First-principles data

ScAu4Zn3 (space group No. 123), neutral antisite scandium on the zinc sublattice (site 1 of 3), 32-atom cell, from the pure elements
functional: PET-OMAD-S (machine-learned potential)
formation energy: -0.44 eV

ScOBr, neutral vacant bromine site in a sheet, 24-atom cell, from the pure elements
functional: BLYP
remark: doubtful: it includes the strain energy of another functional's geometry
formation energy: 3.31 eV

Y2PdGa7 (space group No. 115), neutral antisite gallium on the yttrium sublattice, 30-atom cell, from the pure elements
functional: TM
remark: doubtful: it includes the strain energy of another functional's geometry
formation energy: 2.88 eV

SrSc2In3 (space group No. 123), neutral antisite scandium on the strontium sublattice, 24-atom cell, from the pure elements
functional: PET-MAD-S 1.6 (machine-learned potential)
formation energy: 0.48 eV

Ti2RhPtCu2Al2 (space group No. 115), neutral vacant copper site (site 2 of 2), 32-atom cell, from the pure elements
functional: r²SCAN-L
remark: doubtful: it includes the strain energy of another functional's geometry
formation energy: 0.36 eV

LaYSc2O6 (space group No. 31), neutral vacant oxygen site (site 4 of 4), 40-atom cell, from the pure elements
functional: HSE06
formation energy: 6.70 eV

Fr2HCl (space group No. 166), neutral vacant chlorine site, 28-atom cell, from the pure elements
functional: r²SCAN+D3(BJ)-ATM
remark: doubtful: it includes the strain energy of another functional's geometry
formation energy: 4.69 eV

CaPd2Ag4 (space group No. 139), neutral antisite palladium on the silver sublattice, 28-atom cell, from the pure elements
functional: r2SCAN
formation energy: -0.31 eV

Ga5AlN3P3 (space group No. 8), neutral vacant gallium site (next to 3 N and 1 P), 36-atom cell, from the pure elements
functional: MS1
remark: doubtful: it includes the strain energy of another functional's geometry
formation energy: 4.39 eV

Ba4Ga3Ge (space group Pmm2), neutral Ba vacancy (next to 8 Ba, 3 Ga and 4 Ge), 32-atom cell, from the pure elements
functional: PBEsol
formation energy: 2.03 eV

Sr3Ta4O12 (space group No. 204), neutral vacant oxygen site, 38-atom cell, from the pure elements
functional: SevenNet-0 (machine-learned potential)
remark: doubtful
formation energy: 6.42 eV

Ca2Rh4InSb3 (space group No. 115), neutral vacant antimony site (4-fold site), 30-atom cell, from the pure elements
functional: vdW-DF-C09
remark: doubtful: it includes the strain energy of another functional's geometry
formation energy: 2.66 eV

Mo4SSe5Te2 (space group No. 156), neutral vacant molybdenum site (site 4 of 4), 36-atom cell, from the pure elements
functional: rev-vdW-DF2
formation energy: 3.80 eV

GeSiO4 (space group No. 113), neutral vacant oxygen site (next to 1 Ge and 2 Si), 24-atom cell, from the pure elements
functional: LDA
remark: doubtful: it includes the strain energy of another functional's geometry
formation energy: 5.69 eV

Zr4NbN5 (space group R-3m), neutral C interstitial, 30-atom cell, from the pure elements
functional: HSE06
remark: doubtful: it includes the strain energy of another functional's geometry
formation energy: 3.72 eV

Ba3Au4 (space group No. 148), neutral vacant barium site, 28-atom cell, Au-rich
functional: PBEsol
formation energy: 0.44 eV

BaAu3Si (space group No. 12), neutral antisite barium on the gold sublattice (8-fold site), 30-atom cell, from the pure elements
functional: r2SCAN
formation energy: 1.01 eV

CoAlSi (space group No. 216), neutral antisite cobalt on the aluminum sublattice, 24-atom cell, from the pure elements
functional: r2SCAN
formation energy: 0.66 eV

GeSi5 (space group No. 13), neutral vacant silicon site (site 2 of 3), 48-atom cell, Ge-rich
functional: HSE06
remark: doubtful: it includes the strain energy of another functional's geometry
formation energy: 4.07 eV

RuPtNiAl3 (space group No. 99), neutral vacant nickel site, 24-atom cell, from the pure elements
functional: r2SCAN
formation energy: 1.42 eV

Cs3Au2I (space group No. 123), neutral vacant cesium site (next to 4 Au, 6 Cs and 4 I), 24-atom cell, from the pure elements
functional: HSE06
remark: doubtful: it includes the strain energy of another functional's geometry
formation energy: 2.53 eV

CuBiHfS4 (space group No. 74), neutral sulfur self-interstitial, 28-atom cell, from the pure elements
functional: PBEsol
formation energy: 1.20 eV

Ti2Pd2Au2InAl (space group No. 115), neutral vacant aluminum site, 32-atom cell, from the pure elements
functional: PBEsol
formation energy: 2.34 eV

PbCd2STe2 (space group No. 156), neutral vacant lead site, 24-atom cell, from the pure elements
functional: rev-vdW-DF2
remark: doubtful: it relaxed to a cell whose proportions differ from the given one's by over 8%
formation energy: 2.22 eV